DFT results

At the LDA level, AgPtSb (F-43m, #216) shows a near-Fermi-level density of states (DOS, window half-width ≈ 0.2 eV) of 0.477 states/eV per atom, a Fermi velocity averaged over the Fermi surface of 8.410 10⁵ m/s, a direction-averaged Drude plasma frequency of 6.794 eV and a ρ_0λ averaged over transport directions of 9.371 10⁻¹⁶ Ω m².
According to HSE06+D3(BJ), NS2O (P-1) (at 8 GPa) has a calculated electronic band gap of 2.2 eV.
At the PBEsol+D3(BJ) level, ClCsO2Rb (Cm, #8) (remark: doubtful: the average over energy may be far from the value at the Fermi level itself, and can even change the other way) shows a near-Fermi-level density of states (DOS, window half-width ≈ 0.4 eV) of 1.068 states/eV per atom.
According to r2SCAN+rVV10, InGa3O6 (Cm) has a V/N of 11 A^3/atom.